First-principles data

[PBE] TiTaMn4 in C2/m, monoclinic: net magnetic moment μ = 0.00 μ_B/atom
[PBEsol] Sr2RuNbO6 in P4/mmm, tetragonal: net magnetic moment μ = 0.07 μ_B/atom
[PBE] Ni2Pt in Immm, orthorhombic: net magnetic moment μ = 0.57 μ_B/atom
[PBEsol] Mg3FeSi2O8 in Pmc21, orthorhombic, +2% biaxial strain in (001), no Poisson relaxation: net magnetic moment μ = 0.29 μ_B/atom